Formula & Space group & System & Method & Remark & Result \\
\hline
orthorhombic Zn$_2$VO$_4$ & Imma & Li$_{\mathrm{Zn}}$ (4-fold site), sublattice concentration 1/8 & r2SCAN & - & substitution energy -0.71 eV \\
tetragonal Nb$_2$PtSi$_2$ & P4/mbm & neutral V$_{\mathrm{Si}}$, 30 atoms per supercell, pure elements as reference & PBEsol & - & formation energy E$_f$ 2.00 eV \\
orthorhombic Ba$_3$SrIr$_8$Cu$_2$Sb$_6$ & Fmm2 & - & PET-OMat-S (machine-learned potential) & - & shear modulus (VRH average) 36.92 GPa; Young's modulus (Voigt–Reuss–Hill average) 99.17 GPa; maximum zone-centre phonon frequency ω$_{max}$ of the modelled cell 197.9 1/cm; excess enthalpy over a mechanical mixture of P-4m2 Sr$_2$Ir$_4$CuSb$_3$ and P-4m2 Ba$_2$Ir$_4$CuSb$_3$ 1.343 meV per atom; Poisson's ratio (Voigt–Reuss–Hill average) 0.343; longitudinal wave speed c$_L$ in a polycrystal 3.771 km s⁻¹ \\
monoclinic W$_2$Ru$_3$Ir$_3$ & Pm & Ag$_{\mathrm{Ir}}$ (site 3 of 3), sublattice concentration 1/12 & OFR2 & - & N(E) within ~0.4 eV of E$_F$ 0.542 states/eV per atom \\
monoclinic HfPt$_3$S$_8$ & C2/m & freestanding sheet, 2-layer slab & HSE06+D3 & - & calculated minimum direct energy gap 2.010 eV; reciprocal of the direction-averaged inverse hole effective mass 1.539 mₑ \\
orthorhombic Au$_2$Zn$_2$Al & Cmc2$_1$ & (110)-oriented surface, 12.5 Å thick film & HSE06 & doubtful: the cells may differ in a second way, such as a distortion that only some of them made, so their differences needn't come from the stated change & workfunction 4.42 eV \\
WPd7 & I4/mmm & Cu substituting for Pd (next to 8 Pd and 4 W), 7.14% Cu & r2SCAN & - & N(E) within ~0.4 eV of E$_F$ 0.791 states/eV per atom \\
monoclinic Sc$_3$Cu$_4$Si$_4$ & C2/m & Al$_{\mathrm{Si}}$ (3-fold site), sublattice concentration 1/12 & LDA & doubtful: it includes the strain energy of another functional's geometry & substitution energy 1.07 eV \\
Ti5Si & R32 & (10-10) surface, 7.2 Å film & r2SCAN & - & N(E) within ~0.2 eV of E$_F$ 1.211 states/eV per atom \\
TaNb4CN4 & I4mm & neutral Nb vacancy (site 1 of 4), 50-atom cell & r2SCAN & - & average outward movement of the atoms coordinating the defect site -0.002 Å; maximum host-atom displacement 0.167 Å \\
monoclinic InAl$_5$SbAs$_5$ & Pm & - & HSE06@PBE & - & calculated bandgap energy 1.59 eV \\
In2B2As3Sb & Cm & (010) surface, 7.4 Å film & HSE06 & doubtful: it includes the strain energy of another functional's geometry & surface energy per unit area 0.31 J/m^2 \\
1:2 ordered perovskite barium magnesium tantalum oxide & - & Hf$_{\mathrm{Ta}}$, sublattice concentration 1/6 & DD-RSH-CAM & doubtful: the run may have ended in a false, metastable or unconverged electronic or spin state & calculated largest eigenvalue gap in the neighborhood of the Fermi level 5.141 eV; calculated occupied-unoccupied gap 0.000 eV; highest spin moment of any atom 0.303 μ_B \\
tetragonal ScTiCo$_2$ & P4/mmm & (110)-oriented surface, 4.2 Å thick film & PBEsol+SOC & doubtful: it includes the strain energy of another functional's geometry & surface energy per unit area 1.84 J/m^2 \\
trigonal TiPdGe & P31m & Ru$_{\mathrm{Ti}}$, sublattice concentration 1/9 & PBEsol & - & N(E) within ~0.4 eV of E$_F$ 0.705 states/eV per atom \\
La2ScTiO6 & P21/c & (010) surface, 5.7 Å film & HSEsol & - & net spin moment 0.10 μ_B/atom \\
rhombohedral Mg$_2$Au$_4$AgAl & R-3m & (11-20)-oriented surface, 4.5 Å thick film & PBEsol & - & surface energy per unit area 0.99 J/m^2 \\
Co2Pt2NiAl & P4mm & (110) surface, 7.6 Å film & r2SCAN & - & surface energy per unit area 1.99 J/m^2 \\
PdAgSn4 & P4/mmm & - & HSE06 & doubtful & N(E) within ~0.4 eV of E$_F$ 0.414 states/eV per atom \\
tetragonal SrCaAg & I4mm & (100)-oriented surface, 9.5 Å thick film & r2SCAN & - & workfunction 3.04 eV \\
tetragonal Co$_3$PdNi$_3$ & I4mm & - & MACE-MPA-0 (machine-learned potential) & - & shear modulus (VRH average) 98.49 GPa; Young's modulus (Voigt–Reuss–Hill average) 254.2 GPa; elastic stiffness c11 347.3 GPa; elastic stiffness c12 95.50 GPa; elastic stiffness c13 163.4 GPa; elastic stiffness c33 283.2 GPa \\
monoclinic PtCuAg$_4$ & C2/m & - & PET-OMAD-S (machine-learned potential) & - & average volume per atom 15.5 Å³ per atom \\
orthorhombic Mg$_2$LaPd & Cmcm & Al$_{\mathrm{Mg}}$, sublattice concentration 1/12 & PBEsol & - & N(E) within ~0.4 eV of E$_F$ 0.563 states/eV per atom \\
monoclinic Ge2TeSSe2 & P21 & - & r²SCAN+D3(BJ) & doubtful: it includes the strain energy of another functional's geometry & E$_f$ -0.25 eV atom⁻¹ \\
monoclinic Ba$_4$PdAu & C2/c & - & r2SCAN & - & average volume per atom 47.6 Å³ per atom \\
monoclinic SnPt$_3$S$_8$ & P2/m & freestanding sheet, 3-layer slab & r2SCAN & - & calculated minimum direct energy gap 1.737 eV \\
monoclinic SrCa$_2$Cu$_9$ & C2/m & - & r2SCAN & - & N(E) within ~0.4 eV of E$_F$ 0.419 states/eV per atom \\
orthorhombic W$_3$TaMo$_2$Al$_2$ & Pmm2 & - & HSE06 & - & longitudinal wave speed c$_L$ in a polycrystal 5.784 km s⁻¹; S-wave velocity of the polycrystalline material 3.284 km s⁻¹; θ$_D$ from elastic constants 436.4 K \\
monoclinic Ag$_4$Zn & C2/m & Mg$_{\mathrm{Zn}}$, sublattice concentration 1/7 & HSE06 & - & N(E) within ~0.4 eV of E$_F$ 0.236 states/eV per atom \\
CaMg8Rh4 & C2/m & - & MGGAC & - & N(E) within ~0.4 eV of E$_F$ 0.478 states/eV per atom \\
monoclinic Fe$_8$Co$_2$Si & C2/m & - & PBEsol & - & net spin moment 1.88 μ_B/atom \\
BaAuBiSe3 & P21/m & (010) surface, 4.2 Å film & HSE06 & doubtful: the cells may differ in a second way, such as a distortion that only some of them made, so their differences needn't come from the stated change & valence band maximum below the vacuum level 5.15 eV \\